First-principles data

With r2SCAN+U+rVV10, we obtain for the rubidium chromium iodide Rb$_{2}$CrI$_{6}$ [Fm-3m, no. 225] an electrons per atom (filled shells, Rb 4p) of 6.0, a band centre from the Fermi level (filled shells, Rb 4p) of -10.19 eV, an electrons per atom (filled shells, Cr 3d) of 4.7, a band centre from the Fermi level (filled shells, Cr 3d) of -2.11 eV, an electrons per atom (filled shells, I 5p) of 5.4 and a band centre from the Fermi level (filled shells, I 5p) of -1.53 eV. With r2SCAN+U, we obtain for cobalt hydroxybromide (Co$_{2}$(OH)$_{3}$Br) [C2/m, no. 12] an electrons per atom (filled shells, Br 4p) of 5.6 and a band centre from the valence band top (filled shells, Br 4p) of -2.56 eV. With r2SCAN, we obtain for Ba2AgGa4Ge3 [P-4m2] an electrons per atom (filled shells, Ga 4p) of 2.2, a band centre from the Fermi level (filled shells, Ga 4p) of -3.64 eV, an electrons per atom (filled shells, Ge 4s) of 1.4, a band centre from the Fermi level (filled shells, Ge 4s) of -8.66 eV, an electrons per atom (filled shells, Ge 4p) of 3.0 and a band centre from the Fermi level (filled shells, Ge 4p) of -3.40 eV. With r2SCAN, we obtain for the scandium ruthenium iridium germanide Sc$_{3}$RuIr$_{2}$Ge$_{3}$ [Amm2, no. 38] an electrons per atom (filled shells, Sc 3d) of 1.9, a band centre from the Fermi level (filled shells, Sc 3d) of -2.31 eV, an electrons per atom (filled shells, Ru 4d) of 7.5, a band centre from the Fermi level (filled shells, Ru 4d) of -2.29 eV, an electrons per atom (filled shells, Ir 5d) of 8.0 and a band centre from the Fermi level (filled shells, Ir 5d) of -3.01 eV. Calculations on Sc2SiSb [Cmcm] with r2SCAN yield an electrons per atom (filled shells, Sc 3d) of 1.9, a band centre from the Fermi level (filled shells, Sc 3d) of -2.03 eV, an electrons per atom (filled shells, Si 3p) of 3.1, a band centre from the Fermi level (filled shells, Si 3p) of -3.22 eV, an electrons per atom (filled shells, Sb 5s) of 1.6 and a band centre from the Fermi level (filled shells, Sb 5s) of -9.50 eV. Calculations on CoFe(PO$_{4}$)F [Cc, no. 9] with r2SCAN+U yield an electrons per atom (filled shells, O 2p) of 5.1, a band centre from the valence band top (filled shells, O 2p) of -4.73 eV, an electrons per atom (filled shells, F 2p) of 5.7 and a band centre from the valence band top (filled shells, F 2p) of -5.20 eV. With r2SCAN, we obtain for Ag12TeO7 [R-3] an electrons per atom (filled shells, O 2p) of 5.1 and a band centre from the Fermi level (filled shells, O 2p) of -3.64 eV. Calculations on Pb5(PO4)3F [P63/m] with r2SCAN yield an electrons per atom (filled shells, O 2p) of 5.0, a band centre from the valence band top (filled shells, O 2p) of -2.84 eV, an electrons per atom (filled shells, F 2p) of 5.6 and a band centre from the valence band top (filled shells, F 2p) of -2.96 eV. Calculations on bismuth copper oxyselenide (BiCuOSe) [P4/nmm, no. 129] with r2SCAN yield an electrons per atom (filled shells, O 2p) of 4.9, a band centre from the valence band top (filled shells, O 2p) of -4.78 eV, an electrons per atom (filled shells, Se 4p) of 4.9 and a band centre from the valence band top (filled shells, Se 4p) of -3.46 eV. With r2SCAN, we obtain for Y2RhAl3 [R-3m] an electrons per atom (filled shells, Y 4d) of 2.1, a band centre from the Fermi level (filled shells, Y 4d) of -2.09 eV, an electrons per atom (filled shells, Rh 4d) of 8.4, a band centre from the Fermi level (filled shells, Rh 4d) of -2.50 eV, an electrons per atom (filled shells, Al 3p) of 2.3 and a band centre from the Fermi level (filled shells, Al 3p) of -2.93 eV. Calculations on YNiGe3 [I4mm] with r2SCAN yield an electrons per atom (filled shells, Ge 4p) of 2.8 and a band centre from the Fermi level (filled shells, Ge 4p) of -4.11 eV. Calculations on the sodium strontium thorium bromide Na$_{2}$SrThBr$_{8}$ [P2/m, no. 10] with r2SCAN+rVV10 yield an electrons per atom (filled shells, Th 6d) of 2.1, an electrons per atom (filled shells, Th 5f) of 0.6, a band centre from the valence band top (filled shells, Th 5f) of -1.59 eV, an electrons per atom (filled shells, Br 4p) of 5.5 and a band centre from the valence band top (filled shells, Br 4p) of -1.58 eV. With r2SCAN, we obtain for Gd$_{3}$Si$_{2}$O$_{6}$Cl$_{5}$ [C2/m, no. 12] an electrons per atom (filled shells, O 2p) of 5.1, a band centre from the valence band top (filled shells, O 2p) of -2.55 eV, an electrons per atom (filled shells, Cl 3p) of 5.5 and a band centre from the valence band top (filled shells, Cl 3p) of -1.10 eV. With r2SCAN, we obtain for Hf$_{3}$Ni$_{2}$IrGa$_{3}$ intermetallic [P-62m, no. 189] an electrons per atom (filled shells, Ga 4s) of 1.1, a band centre from the Fermi level (filled shells, Ga 4s) of -7.22 eV, an electrons per atom (filled shells, Ga 4p) of 2.5 and a band centre from the Fermi level (filled shells, Ga 4p) of -3.19 eV. With r2SCAN, we obtain for Sc$_{3}$CSb [Pm-3m, no. 221] an electrons per atom (filled shells, Sc 3d) of 1.9, a band centre from the Fermi level (filled shells, Sc 3d) of -2.61 eV, an electrons per atom (filled shells, C 2p) of 3.5, a band centre from the Fermi level (filled shells, C 2p) of -3.14 eV, an electrons per atom (filled shells, Sb 5s) of 1.5 and a band centre from the Fermi level (filled shells, Sb 5s) of -10.58 eV. Calculations on Nb$_{4}$Fe$_{2}$In$_{5}$ intermetallic [P2/m, no. 10] with r2SCAN yield an electrons per atom (filled shells, In 5p) of 2.2 and a band centre from the Fermi level (filled shells, In 5p) of -3.45 eV. With r2SCAN, we obtain for the magnesium gallium arsenide Mg$_{2}$GaAs [R-3m, no. 166] an electrons per atom (filled shells, Ga 4s) of 1.2, a band centre from the Fermi level (filled shells, Ga 4s) of -6.14 eV, an electrons per atom (filled shells, Ga 4p) of 2.5, a band centre from the Fermi level (filled shells, Ga 4p) of -2.57 eV, an electrons per atom (filled shells, As 4s) of 1.8 and a band centre from the Fermi level (filled shells, As 4s) of -11.62 eV. Calculations on the lanthanum gallium fluoride LaGaF$_{6}$ [R-3m, no. 166] with r2SCAN yield an electrons per atom (filled shells, Ga 4p) of 0.5, a band centre from the valence band top (filled shells, Ga 4p) of -3.38 eV, an electrons per atom (filled shells, F 2p) of 5.6 and a band centre from the valence band top (filled shells, F 2p) of -1.94 eV. With r2SCAN+U+rVV10, we obtain for the thallium copper manganese chloride TlCuMnCl$_{5}$ [C2/c, no. 15] an electrons per atom (filled shells, Tl 6s) of 2.0, a band centre from the valence band top (filled shells, Tl 6s) of -3.17 eV, an electrons per atom (filled shells, Tl 6p) of 0.8, an electrons per atom (filled shells, Cu 3d) of 9.4, a band centre from the valence band top (filled shells, Cu 3d) of -2.29 eV and an electrons per atom (filled shells, Mn 3d) of 5.2. With r2SCAN, we obtain for KNd(SO$_{4}$)$_{2}$ [P-1, no. 2] an electrons per atom (filled shells, O 2p) of 4.9 and a band centre from the valence band top (filled shells, O 2p) of -2.64 eV. With r2SCAN+rVV10, we obtain for C$_{5}$H$_{6}$CdCl$_{3}$N$_{3}$O$_{2}$ [C2/c, no. 15] an electrons per atom (filled shells, N 2p) of 3.1, a band centre from the valence band top (filled shells, N 2p) of -6.40 eV, an electrons per atom (filled shells, H 1s) of 0.6, a band centre from the valence band top (filled shells, H 1s) of -6.74 eV, an electrons per atom (filled shells, Cl 3p) of 5.7 and a band centre from the valence band top (filled shells, Cl 3p) of -1.45 eV. With r2SCAN, we obtain for Ti4Ta2Nb5 [P-1] an electrons per atom (filled shells, Ti 3d) of 2.8, a band centre from the Fermi level (filled shells, Ti 3d) of -1.21 eV, an electrons per atom (filled shells, Ta 5d) of 4.1, a band centre from the Fermi level (filled shells, Ta 5d) of -1.67 eV, an electrons per atom (filled shells, Nb 4d) of 4.4 and a band centre from the Fermi level (filled shells, Nb 4d) of -1.62 eV. With r2SCAN, we obtain for ScTi$_{2}$ intermetallic [Cmcm, no. 63] an electrons per atom (filled shells, Sc 3d) of 1.9, a band centre from the Fermi level (filled shells, Sc 3d) of -1.14 eV, an electrons per atom (filled shells, Ti 3d) of 2.9 and a band centre from the Fermi level (filled shells, Ti 3d) of -1.02 eV. With r2SCAN+rVV10, we obtain for the cesium actinium neptunium telluride Cs$_{3}$Ac$_{2}$NpTe$_{6}$ [C2/m, no. 12] an electrons per atom (filled shells, Cs 5p) of 6.0, a band centre from the valence band top (filled shells, Cs 5p) of -8.81 eV, an electrons per atom (filled shells, Ac 6d) of 1.8, an electrons per atom (filled shells, Ac 5f) of 0.4, a band centre from the valence band top (filled shells, Ac 5f) of -2.58 eV and an electrons per atom (filled shells, Np 6d) of 1.9. With r2SCAN, we obtain for GaAl4 [I4/mmm] an electrons per atom (filled shells, Ga 4s) of 1.2, a band centre from the Fermi level (filled shells, Ga 4s) of -5.67 eV, an electrons per atom (filled shells, Ga 4p) of 2.0, a band centre from the Fermi level (filled shells, Ga 4p) of -4.49 eV, an electrons per atom (filled shells, Al 3p) of 2.0 and a band centre from the Fermi level (filled shells, Al 3p) of -4.60 eV. With r2SCAN, we obtain for YZr$_{2}$Fe$_{9}$ intermetallic [R-3m, no. 166] an electrons per atom (filled shells, Y 4d) of 2.4, a band centre from the Fermi level (filled shells, Y 4d) of -2.29 eV, an electrons per atom (filled shells, Zr 4d) of 3.1, a band centre from the Fermi level (filled shells, Zr 4d) of -2.18 eV, an electrons per atom (filled shells, Fe 3d) of 6.8 and a band centre from the Fermi level (filled shells, Fe 3d) of -2.35 eV. With r2SCAN, we obtain for Zr$_{4}$C$_{2}$AsS [P-6m2, no. 187] an electrons per atom (filled shells, Zr 4d) of 2.9, a band centre from the Fermi level (filled shells, Zr 4d) of -3.10 eV, an electrons per atom (filled shells, C 2p) of 3.3, a band centre from the Fermi level (filled shells, C 2p) of -3.10 eV, an electrons per atom (filled shells, As 4s) of 1.5 and a band centre from the Fermi level (filled shells, As 4s) of -10.79 eV. With r2SCAN, we obtain for TaNbW14 [Cmmm] an electrons per atom (filled shells, Ta 5d) of 4.0, a band centre from the Fermi level (filled shells, Ta 5d) of -2.68 eV, an electrons per atom (filled shells, Nb 4d) of 4.3, a band centre from the Fermi level (filled shells, Nb 4d) of -2.69 eV, an electrons per atom (filled shells, W 5d) of 4.9 and a band centre from the Fermi level (filled shells, W 5d) of -3.00 eV. With r2SCAN, we obtain for HfZr$_{2}$Ni$_{3}$PdAs$_{4}$ [Pm, no. 6] an electrons per atom (filled shells, Pd 4d) of 9.1, a band centre from the Fermi level (filled shells, Pd 4d) of -4.02 eV, an electrons per atom (filled shells, As 4s) of 1.5, a band centre from the Fermi level (filled shells, As 4s) of -12.24 eV, an electrons per atom (filled shells, As 4p) of 3.8 and a band centre from the Fermi level (filled shells, As 4p) of -4.40 eV. Calculations on the niobium cobalt germanide Nb$_{4}$CoGe [P4/mcc, no. 124] with r2SCAN yield an electrons per atom (filled shells, Ge 4p) of 2.9 and a band centre from the Fermi level (filled shells, Ge 4p) of -3.74 eV. With r2SCAN, we obtain for PrCoGe [P4/nmm] an electrons per atom (filled shells, Ge 4p) of 3.1 and a band centre from the Fermi level (filled shells, Ge 4p) of -2.70 eV. With r2SCAN, we obtain for the sodium yttrium cadmium fluoride NaYCdF$_{6}$ [P3, no. 143] an electrons per atom (filled shells, Y 4d) of 0.9, a band centre from the valence band top (filled shells, Y 4d) of -2.18 eV, an electrons per atom (filled shells, Cd 4d) of 10, a band centre from the valence band top (filled shells, Cd 4d) of -4.37 eV, an electrons per atom (filled shells, F 2p) of 5.7 and a band centre from the valence band top (filled shells, F 2p) of -1.34 eV.